1. monoclinic WO(PO$_4$) in #15: r2SCAN+U mass per unit volume 5.67 g cm⁻³, energy relative to competing phases 15 meV per atom
2. AgHg2GaSe4 in I-42m: r2SCAN+rVV10 (remark: the crystal is unstable) exothermicity of the O$_2$ uptake reaction 4.91 eV per molecule